Simulation summary

Task: estimate the Meep, on r2SCAN+U with the gap of HSE06 result for alpha-copper(II) orthovanadate.
Answer: wire-grid extinction ratio at 365 nm 1.3 dB and wire-grid transmittance at 365 nm 94 %

Q: What does Meep, on r2SCAN give for hexagonal In3CuZr5 (P-62m)?
A: The wire-grid extinction ratio at 365 nm is 26.6 dB and the wire-grid transmittance at 365 nm is 65 %.

Q: What does Meep, on r2SCAN give for hexagonal PtSrSi (P-6m2)?
A: The wire-grid extinction ratio at 365 nm is 12.0 dB and the wire-grid transmittance at 365 nm is 59 %.

Task: estimate the Meep, on r2SCAN+rVV10 result for trigonal Fe4TaHf (P-3m1).
Answer: wire-grid extinction ratio at 365 nm 31.5 dB and wire-grid transmittance at 365 nm 66 %

Q: What does Meep, on r2SCAN with the gap of HSE06 give for monoclinic VSr2Cl6 (P21/c)?
A: The wire-grid extinction ratio at 365 nm is 0.0 dB and the wire-grid transmittance at 365 nm is 96 %.

Task: estimate the Meep, on r2SCAN with the gap of VASP's G₀W₀@r2SCAN result for tetragonal TaNiO4 (I41md) (gap: G0W0, wavelength: 365, period: 100, width: 30, height: 150).
Answer: wire-grid extinction ratio at 365 nm 9.4 dB and wire-grid transmittance at 365 nm 78 %

Q: What does Meep, on r2SCAN give for LiLa2RuO6 (P21/c) (gap: own, wavelength: 365, period: 100, width: 30, height: 150)?
A: The wire-grid extinction ratio at 365 nm is 8.8 dB and the wire-grid transmittance at 365 nm is 75 %.

Task: estimate the Meep, on r2SCAN result for monoclinic In5Pt2Sc4 (P2/m).
Answer: wire-grid extinction ratio at 365 nm 29.6 dB and wire-grid transmittance at 365 nm 66 %

Q: What does Meep, on r2SCAN give for hexagonal Hf4InN3 (P63/mmc)?
A: The wire-grid extinction ratio at 365 nm is 19.8 dB and the wire-grid transmittance at 365 nm is 63 %.

Q: What does Meep, on r2SCAN give for rhombohedral Nb2ZrC2 (R-3m)?
A: The wire-grid extinction ratio at 365 nm is 29.4 dB and the wire-grid transmittance at 365 nm is 65 %.

Q: What does Meep, on r2SCAN give for Hf3ZrO (P-1)?
A: The wire-grid extinction ratio at 365 nm is 28.1 dB and the wire-grid transmittance at 365 nm is 66 %.

Task: estimate the Meep, on r2SCAN+rVV10 with the gap of HSE06 result for tetragonal Sn2Ba3 (P43212).
Answer: wire-grid extinction ratio at 365 nm 26.6 dB and wire-grid transmittance at 365 nm 65 %

Q: What does Meep, on r2SCAN+U with the gap of HSE06 give for rhombohedral manganese orthotellurate (Mn3TeO6) (R-3)?
A: The wire-grid extinction ratio at 365 nm is 0.5 dB and the wire-grid transmittance at 365 nm is 95 %.

Q: What does Meep, on r2SCAN with the gap of G₀W₀@r2SCAN give for trigonal CoBiTeO6 (P-31c) (gap: G0W0, wavelength: 365, period: 100, width: 30, height: 150)?
A: The wire-grid extinction ratio at 365 nm is 4.8 dB and the wire-grid transmittance at 365 nm is 87 %.

Q: What does Meep, on r2SCAN give for Pr2Ga2Ge (Cmcm)?
A: The wire-grid extinction ratio at 365 nm is 32.6 dB and the wire-grid transmittance at 365 nm is 65 %.

Q: What does Meep, on r2SCAN give for rhombohedral Sc6SbO12 (R-3)?
A: The wire-grid extinction ratio at 365 nm is 0.1 dB and the wire-grid transmittance at 365 nm is 96 %.

Task: estimate the Meep, on r2SCAN+rVV10 with the gap of HSE06 result for orthorhombic GaZnCuSe3 (C2221).
Answer: wire-grid extinction ratio at 365 nm 13.0 dB and wire-grid transmittance at 365 nm 76 %

Q: What does Meep, on r2SCAN give for orthorhombic Ga2Mg5La (Immm)?
A: The wire-grid extinction ratio at 365 nm is 25.9 dB and the wire-grid transmittance at 365 nm is 69 %.

Task: estimate the Meep, on r2SCAN+rVV10 result for 1T-niobium diselenide (P-3m1).
Answer: wire-grid extinction ratio at 365 nm 16.2 dB and wire-grid transmittance at 365 nm 72 %

Task: estimate the Meep, on r2SCAN result for orthorhombic Y3SiO (Pnma).
Answer: wire-grid extinction ratio at 365 nm 20.4 dB and wire-grid transmittance at 365 nm 65 %

Task: estimate the Meep, on r2SCAN+rVV10 result for YPt4Ag (F-43m).
Answer: wire-grid extinction ratio at 365 nm 24.6 dB and wire-grid transmittance at 365 nm 66 %

Q: What does Meep, on r2SCAN+rVV10 give for Sc3Si5 (P-62m)?
A: The wire-grid extinction ratio at 365 nm is 32.6 dB and the wire-grid transmittance at 365 nm is 69 %.

Q: What does Meep, on r2SCAN give for cubic rhenium monosilicide (ReSi) (P213)?
A: The wire-grid extinction ratio at 365 nm is 33.1 dB and the wire-grid transmittance at 365 nm is 64 %.

Q: What does Meep, on r2SCAN give for NaMg9Ag2 (I41/amd)?
A: The wire-grid extinction ratio at 365 nm is 18.7 dB and the wire-grid transmittance at 365 nm is 73 %.